Calculated properties

| formula | symmetry | functional | mean distance d_avg of the 3 nearest atoms from the As site [Å] |
|---|---|---|---|
| Al3B3N5As | No. 8 | GGA-PBEsol | 2.007 |